Simulation summary

At the DFT (r2SCAN) level, B1 Cu2 In1 Se4 (#82) shows an electron effective mass of 0.11 m₀. According to mTASK, K2 Li2 S1 Se1 (#99) has an electron effective mass of 0.58 m₀. According to HISS, Cd3HgSSe3 (Pm) has an electron effective mass of 0.12 m₀. At the r2SCAN+D4 level, Bi1 Br6 Cs1 Li2 (#148) shows an electron effective mass of 0.85 m₀.